DFT results

tetragonal Zn9Pt2Sr in I4_1/amd
functional: r2SCAN meta-GGA
mean Sr Bader volume: 18.5 Å^3
mean Pt Bader volume: 22.3 Å^3
mean Zn Bader volume: 14.7 Å^3

CsAcHgS3 in P21/m
functional: r2SCAN+rVV10
atomic volume: 33.7 Å³/atom

monoclinic Ga3Pt2Ba4 in C2/m
functional: r2SCAN meta-GGA
real part of the dielectric constant at a wavelength of 633 nm: -4.0
imaginary permittivity ε″ at 633 nm: 12

cubic ZnCu4La in F-43m
functional: r2SCAN meta-GGA
E_form: -0.15 eV/atom

Nd[B(OH)4](SO4)·2H2O in P21/m
functional: HSE06 hybrid DFT
remark: 4f levels left out
calculated electronic band gap: 7.44 eV

tetragonal GaMn in I4/mmm
functional: r2SCAN meta-GGA
DOS at the Fermi level: 0.63 per eV per atom

hexagonal Pd2LaSrSb2 in P6_3/mmc
functional: r2SCAN+rVV10
E_form: -1.14 eV/atom

rhombohedral ZnCaLi2F6 in R3
functional: r2SCAN meta-GGA
dNN(Li–F): 1.90 angstrom
dNN(Zn–F): 2.01 angstrom
dNN(Ca–F): 2.21 angstrom

orthorhombic In2Zn2Ca3 in Cmmm
functional: r2SCAN meta-GGA
mean Bader charge on calcium atoms: 1.32 e
mean Bader charge on zinc atoms: -0.75 e
mean Bader charge on indium atoms: -1.24 e

hexagonal Ti3Zr3SiAs2 in P-62m
functional: r2SCAN meta-GGA
400–700 nm absorption cross section per volume of a sphere in water in the small-particle limit: 18 μm²/μm³
700–1350 nm absorption cross section per volume of a sphere in water in the small-particle limit: 3.1 μm²/μm³

cubic SnPdMg in F-43m, Sn-119 Mossbauer data
functional: r2SCAN meta-GGA
tin isomer shift referenced to SnO2 or CaSnO3: 1.85 mm/s
Mössbauer quadrupole splitting of tin: 0.00 mm/s

monoclinic RuAsPo in P2_1/c
functional: r2SCAN meta-GGA
calculated direct gap Eg,dir with spin-orbit coupling included: 0.71 eV

orthorhombic Al2Ca3N4 in P2_12_12_1
functional: r2SCAN meta-GGA
mh* along a: 8.3 m₀
mh* along c: 14 m₀
hole mass along the b-axis: 16 m₀

monoclinic Ti6MnS12 in C2/m
functional: r2SCAN meta-GGA
mean Bader charge on manganese atoms: 1.29 e
mean Bader charge on titanium atoms: 1.81 e
mean Bader charge on sulfur atoms: -1.02 e

monoclinic Ir2Rh4Fe3 in C2/m
functional: r2SCAN meta-GGA
N(EF) including spin-orbit coupling: 0.95 per eV per atom
cohesive energy per atom with spin-orbit coupling (SOC): 5.38 eV/atom

orthorhombic InCdCsF6 in Imma
functional: r2SCAN meta-GGA
dNN(In–F): 2.06 angstrom
dNN(Cd–F): 2.17 angstrom
dNN(Cs–F): 3.06 angstrom